First-principles data

compound & case & method & remark & result \\
\hline
non-crystalline In-Ga oxide of metal composition In:Ga = 1:1 & O atom (bonded to 3 Ga; 2.91 Å from the defect) at an O vacancy holding two H (charge +2; as one H on metal and a hydroxyl; the missing O was bonded to 3 Ga; nearest metals Ga at 1.9 Å, Ga at 2.0 Å, Ga at 2.4 Å, In at 3.3 Å and Ga at 3.3 Å) & LAK on r2SCAN geometries & such values missed their lab check; a learned potential made the glass & ¹⁷O quadrupolar coupling constant C_Q 5.81 MHz \\
Ga$_{2}$O$_{3}$ with an amorphous structure & O atom (bonded to 3 Ga; 3.32 Å from the defect) at interstitial H (charge +1; as a hydroxyl; nearest metals Ga at 2.4 Å, Ga at 2.5 Å, Ga at 2.7 Å, Ga at 3.0 Å and Ga at 3.5 Å) & r2SCAN & such values missed their lab check; a learned potential made the glass; includes a lasting rearrangement of the glass & ¹⁷O quadrupolar coupling constant C_Q 4.96 MHz; electric-field-gradient (EFG) asymmetry η 0.13 \\
non-crystalline Ga-Zn oxide of metal composition Ga:Zn = 5:1 & O atom (bonded to 3 Ga at 1.87 to 1.90 Å), no defects, quench #4 & LAK on r2SCAN geometries & such values missed their lab check; a learned potential made the glass & ¹⁷O quadrupolar coupling constant C_Q 5.90 MHz \\
amorphous In-Ga-Zn oxide (In:Ga:Zn = 3:2:1) & O atom (bonded to 3 In and 1 Ga; 3.09 Å from the defect) (the lower in coupling of 2 such) at interstitial H (charge +1; as a hydroxyl; nearest metals Ga at 2.4 Å, In at 2.6 Å, Ga at 2.7 Å, Ga at 3.1 Å and Ga at 3.2 Å) & HSE06 on r2SCAN geometries & such values missed their lab check; a learned potential made the glass; includes a lasting rearrangement of the glass & ¹⁷O quadrupolar coupling constant C_Q -0.76 MHz \\
non-crystalline In-Zn oxide of metal composition In:Zn = 2:1 & O atom (bonded to 4 In at 2.08 to 2.25 Å), no defects, quench #8 & LAK on r2SCAN geometries & such values missed their lab check; a learned potential made the glass & ¹⁷O quadrupolar coupling constant C_Q -1.72 MHz \\
amorphous In-Ga-Zn oxide (In:Ga:Zn = 4:1:1) & O atom (bonded to 2 In, 1 Ga and 1 Zn; 2.97 Å from the defect) at an O vacancy with one H 3.2 Å away (charge -1; as H on metal; the missing O was bonded to 2 In, 1 Ga and 1 Zn; the metals nearest to the vacant site are Ga at 1.5 Å, In at 1.9 Å, In at 2.1 Å, Ga at 3.7 Å and In at 3.8 Å) & HSE06 on r2SCAN geometries & such values missed their lab check; a learned potential made the glass; it may ionize in a larger cell; metals trap two of the electrons, and in HSE06 such forms are almost never as stable as charge +1; includes a lasting rearrangement of the glass & ¹⁷O quadrupolar coupling constant C_Q -2.57 MHz \\
amorphous oxide with a metal composition of In:Ga:Zn = 1:4:1 & O atom (bonded to 1 In and 2 Ga; 3.87 Å from the defect) at an O vacancy (charge 0; the missing O was bonded to 1 In and 2 Ga; nearest metals Ga at 1.8 Å, In at 1.8 Å, Ga at 2.6 Å, Ga at 3.3 Å and Ga at 3.3 Å) & LAK on r2SCAN geometries & such values missed their lab check; a learned potential made the glass & ¹⁷O quadrupolar coupling constant C_Q 5.37 MHz \\
amorphous oxide with a metal composition of In:Ga:Zn = 10:1:1 & O atom (bonded to 3 In and 1 Ga; 3.37 Å from the defect) at an O vacancy with one H 3.6 Å away (charge -1; as H on metal; the missing O was bonded to 3 In and 1 Zn; the metals nearest to the vacant site are In at 1.7 Å, In at 2.0 Å, In at 2.3 Å, In at 3.5 Å and In at 3.9 Å) & LAK on r2SCAN geometries & such values missed their lab check; a learned potential made the glass; it may ionize in a larger cell; metals trap two of the electrons, and in HSE06 such forms are almost never as stable as charge +1 & ¹⁷O quadrupolar coupling constant C_Q 3.68 MHz \\
non-crystalline In-Zn oxide of metal composition In:Zn = 5:1 & O atom (bonded to 4 In; 3.96 Å from the defect) at two interstitial H from a split H2 (charge 0; as one H on metal and a hydroxyl; the metals nearest to either H are In at 1.8 Å, Zn at 2.3 Å, In at 2.6 Å, In at 2.8 Å and In at 3.2 Å) & r2SCAN & such values missed their lab check; a learned potential made the glass & ¹⁷O quadrupolar coupling constant C_Q 1.84 MHz; electric-field-gradient (EFG) asymmetry η 0.21 \\
non-crystalline In-Ga oxide of metal composition In:Ga = 1:2 & O atom (bonded to 1 In and 2 Ga; 3.40 Å from the defect) at an O vacancy holding one H (charge -1; as H on metal; the missing O was bonded to 2 In and 1 Ga; nearest metals In at 1.9 Å, In at 1.9 Å, Ga at 1.9 Å, In at 3.3 Å and Ga at 3.5 Å) & HSE06 on r2SCAN geometries & such values missed their lab check; a learned potential made the glass; metals trap two of the electrons, and in HSE06 such forms are almost never as stable as charge +1 & ¹⁷O quadrupolar coupling constant C_Q 5.99 MHz \\
non-crystalline In-Ga oxide of metal composition In:Ga = 2:1 & O atom (bonded to 2 In and 1 Ga; 2.88 Å from the defect) at interstitial H (charge -1; as H on metal; nearest metals In at 1.9 Å, In at 2.0 Å, In at 2.3 Å, Ga at 3.2 Å and In at 3.3 Å) & r2SCAN & such values missed their lab check; a learned potential made the glass; usually not the lowest form at this charge & ¹⁷O quadrupolar coupling constant C_Q 6.28 MHz; electric-field-gradient (EFG) asymmetry η 0.34 \\
amorphous In-Zn oxide (In:Zn = 1:5) & O atom (bonded to 1 In and 3 Zn; 2.87 Å from the defect) at an O vacancy (charge +2; the missing O was bonded to 2 In and 2 Zn; nearest metals Zn at 2.0 Å, In at 2.4 Å, Zn at 2.6 Å, In at 2.9 Å and Zn at 3.3 Å) & LAK on r2SCAN geometries & such values missed their lab check; a learned potential made the glass & ¹⁷O quadrupolar coupling constant C_Q -2.88 MHz \\
amorphous oxide with a metal composition of In:Ga:Zn = 5:1:3 & O atom (bonded to 4 In; 2.89 Å from the defect) at an O vacancy holding one H (charge -1; as H on metal; the missing O was bonded to 2 In and 2 Zn; nearest metals Zn at 1.7 Å, Zn at 2.0 Å, In at 2.3 Å, In at 2.4 Å and Ga at 3.5 Å) & HSE06 on r2SCAN geometries & such values missed their lab check; a learned potential made the glass; it may ionize in a larger cell; metals trap two of the electrons, and in HSE06 such forms are almost never as stable as charge +1 & ¹⁷O quadrupolar coupling constant C_Q -3.28 MHz \\
non-crystalline In-Ga oxide of metal composition In:Ga = 1:5 & O atom (bonded to 3 Ga; 2.86 Å from the defect) at an O vacancy (charge +2; the missing O was bonded to 1 In and 2 Ga; nearest metals In at 2.3 Å, Ga at 2.5 Å, Ga at 2.9 Å, Ga at 3.1 Å and Ga at 3.3 Å) & LAK on r2SCAN geometries & such values missed their lab check; a learned potential made the glass; includes a lasting rearrangement of the glass & ¹⁷O quadrupolar coupling constant C_Q 3.73 MHz \\
amorphous In-Ga-Zn oxide (In:Ga:Zn = 2:1:2) & O atom (bonded to 3 In; 2.92 Å from the defect) at an O vacancy holding one H (charge -1; as H on metal; the missing O was bonded to 3 In and 1 Ga; nearest metals Ga at 1.8 Å, In at 2.2 Å, In at 2.4 Å, In at 2.5 Å and Ga at 3.4 Å) & LAK on r2SCAN geometries & such values missed their lab check; a learned potential made the glass; it may ionize in a larger cell; metals trap two of the electrons, and in HSE06 such forms are almost never as stable as charge +1 & ¹⁷O quadrupolar coupling constant C_Q 5.44 MHz \\
amorphous oxide with a metal composition of In:Ga:Zn = 2:3:1 & O atom (neighbours Ga at 1.81 Å (which has 4 O), Zn at 1.90 Å (4 O), Zn at 2.00 Å (3 O); 3.02 Å from the defect) at an O vacancy (charge 0; the missing O was bonded to 2 In, 1 Ga and 1 Zn; nearest metals Zn at 1.4 Å, In at 1.8 Å, In at 2.3 Å, Ga at 2.7 Å and Ga at 3.8 Å) & HSE06 on r2SCAN geometries & such values missed their lab check; a learned potential made the glass & ¹⁷O quadrupolar coupling constant C_Q 4.73 MHz; electric-field-gradient (EFG) asymmetry η 0.24 \\
amorphous oxide with a metal composition of In:Ga:Zn = 3:1:1 & O atom (bonded to 2 In and 1 Ga; 3.16 Å from the defect) at an O vacancy holding one H (charge +1; as H on metal; the missing O was bonded to 2 In and 2 Zn; nearest metals Zn at 1.9 Å, Zn at 1.9 Å, In at 2.1 Å, In at 2.5 Å and Zn at 3.7 Å) & HSE06 on r2SCAN geometries & such values missed their lab check; a learned potential made the glass & ¹⁷O quadrupolar coupling constant C_Q 3.92 MHz \\
amorphous oxide with a metal composition of In:Ga:Zn = 1:3:2 & O atom (bonded to 1 In, 1 Ga and 2 Zn; 2.79 Å from the defect) at an O vacancy holding one H (charge -1; as H on metal; the missing O was bonded to 2 Ga and 1 Zn; nearest metals Ga at 1.6 Å, Zn at 1.7 Å, Ga at 1.9 Å, Ga at 2.9 Å and Zn at 3.4 Å) & HSE06 on r2SCAN geometries & such values missed their lab check; a learned potential made the glass; it may ionize in a larger cell; metals trap two of the electrons, and in HSE06 such forms are almost never as stable as charge +1; the sign means little, as η is near 1 & ¹⁷O quadrupolar coupling constant C_Q 2.21 MHz \\
amorphous oxide with a metal composition of In:Ga:Zn = 1:2:1 & O atom (bonded to 1 In, 1 Ga and 1 Zn at 1.85 to 2.04 Å), no defects, quench #5 & r2SCAN with semicore states & such values missed their lab check; a learned potential made the glass & ¹⁷O quadrupolar coupling constant C_Q 4.55 MHz \\
non-crystalline In-Zn oxide of metal composition In:Zn = 1:1 & O atom (bonded to 4 Zn; 3.64 Å from the defect) at interstitial H (charge +1; as a hydroxyl; nearest metals Zn at 2.5 Å, Zn at 2.5 Å, In at 2.6 Å, Zn at 2.9 Å and Zn at 2.9 Å) & LAK on r2SCAN geometries & such values missed their lab check; a learned potential made the glass & ¹⁷O quadrupolar coupling constant C_Q 2.18 MHz \\
non-crystalline Ga-Zn oxide of metal composition Ga:Zn = 2:1 & O atom (bonded to 2 Ga and 1 Zn; 3.06 Å from the defect) at interstitial H (charge -1; as a hydroxyl; nearest metals Ga at 2.5 Å, Zn at 2.5 Å, Ga at 2.5 Å, Ga at 2.7 Å and Ga at 2.8 Å) & r2SCAN & such values missed their lab check; a learned potential made the glass; metals trap two of the electrons & ¹⁷O quadrupolar coupling constant C_Q 5.34 MHz; electric-field-gradient (EFG) asymmetry η 0.55 \\
non-crystalline Ga-Zn oxide of metal composition Ga:Zn = 1:1 & O atom (bonded to 1 Ga and 3 Zn; 3.36 Å from the defect) at an O vacancy holding two H (charge +2; as one H on metal and a hydroxyl; the missing O was bonded to 1 Ga and 2 Zn; nearest metals Ga at 1.7 Å, Zn at 2.1 Å, Zn at 2.1 Å, Zn at 2.9 Å and Zn at 3.8 Å) & HSE06 on r2SCAN geometries & such values missed their lab check; a learned potential made the glass & ¹⁷O quadrupolar coupling constant C_Q 3.28 MHz \\
non-crystalline In-Zn oxide of metal composition In:Zn = 1:3 & O atom (bonded to 2 In and 1 Zn; 2.97 Å from the defect) at an O vacancy (charge +2; the missing O was bonded to 1 In and 3 Zn; nearest metals Zn at 2.2 Å, Zn at 2.4 Å, Zn at 2.4 Å, In at 2.6 Å and Zn at 3.1 Å) & r2SCAN & such values missed their lab check; a learned potential made the glass; the sign means little, as η is near 1 & ¹⁷O quadrupolar coupling constant C_Q 5.84 MHz; electric-field-gradient (EFG) asymmetry η 0.97 \\
amorphous oxide with a metal composition of In:Ga:Zn = 3:1:2 & O atom (bonded to 3 In and 1 Zn; 2.72 Å from the defect) at interstitial H (charge -1; as H on metal; nearest metals In at 1.9 Å, In at 2.0 Å, Zn at 2.3 Å, Zn at 2.8 Å and In at 3.2 Å) & r2SCAN & such values missed their lab check; a learned potential made the glass; usually not the lowest form at this charge & ¹⁷O quadrupolar coupling constant C_Q 3.78 MHz; electric-field-gradient (EFG) asymmetry η 0.63 \\